Computed values

Crystal & Symmetry & Theory & Remark & Result \\
\hline
TiTa2VCr5 & R-3m & derived from r2SCAN and from the RPA on formation and cohesion (on r2SCAN's orbitals) & - & formation energy difference (RPA − DFT) -0.15 eV atom⁻¹ \\
Tl2Ge2S5 & C2/c & HSE & - & theoretical smallest direct band-gap energy Eg,dir 3.00 eV \\
Mn2BeAs2 & P4_2/nmc & HSE & - & theoretical E_gap 0.74 eV \\
BeCN2 & P6_3cm & AFQMC on cohesion (with the RPA's size correction) & - & AFQMC atomization energy per atom 5.76 eV atom⁻¹; correlation fraction of the cohesive energy (E_coh^corr/E_coh) 36 % \\
Bi4PoTe4Se & R3m & rev-vdW-DF2 & - & magnetic moment per atom 0.00 μ_B/atom \\
Sr2RuNbO6 & P2_1/c & r2SCAN+DMFT at 600 K, paramagnetic & - & largest equal-time local moment ⟨m_z²⟩^(1/2) from dynamical mean-field theory (DMFT) 1.36 Bohr magnetons; maximum persistent local magnetic moment along one axis in the paramagnetic state (DMFT) 0.86 Bohr magnetons \\
Co2O(PO4) & P4_122 & a study of an altermagnet's splitting in HSE06 (with r2SCAN+U's k-mesh correction) & from a coarse k-mesh & HSE06 mean altermagnetic band splitting 0.082 eV \\
BaSr2Mn2Si4O14 & C2 & PBEsol+DMFT at 600 K, paramagnetic & - & largest equal-time local moment ⟨m_z²⟩^(1/2) from dynamical mean-field theory (DMFT) 4.00 Bohr magnetons; maximum persistent local magnetic moment along one axis in the paramagnetic state (DMFT) 3.92 Bohr magnetons; DMFT band gap in the paramagnetic phase 2.5 eV \\